Calculated properties

[r2SCAN] diffusion of aluminum atoms along the Σ9 coincidence-site-lattice symmetric tilt boundary (114)[11̄0] in fcc copper (remark: this method missed its lab check; may depend on the cell's width): activation energy in the easiest direction minus the bulk value = -0.35 eV, effective boundary activation energy with segregation, Qgb + E_seg, minus the bulk activation energy (lowest-Q direction) = -0.44 eV